Simulation summary

r2SCAN+rVV10 predicts that K3 Np1 Sc2 Te6 (space group No. 12) has a minimum Sc–Te interatomic distance of 2.97 Å, a minimum Np–Te interatomic distance of 3.13 Å and a minimum K–Te interatomic distance of 3.39 Å.

r2SCAN+U gives Mg14ZnVO16 (space group Pmmm) a minimum Mg–O interatomic distance of 2.07 Å, a minimum Zn–O interatomic distance of 2.09 Å and a minimum V–O interatomic distance of 2.11 Å.